Calculated properties

We ran r²SCAN on Ta on Al's site in zinc-blende AlP (F-43m) and found that its Bader charge on Ta for defect charge state q = +2 is 1.75 e, its Bader charge on Ta for defect charge state q = +1 is 1.60 e and its Bader charge on Ta for defect charge state q = 0 is 1.41 e.